two-atom system of uncharged Sr and Sn in free space, lowest electronic state found, relative to the separate atoms | scalar-relativistic CCSD(T) (remark: not checked against measurements) | V(r = 0.4 Å): 5331.5 eV | V(r = 0.45 Å): 3776.2 eV | V(r = 0.5 Å): 2767.8 eV | V(r = 0.6 Å): 1599.5 eV | V(r = 0.7 Å): 965.6 eV | V(r = 0.8 Å): 583.0 eV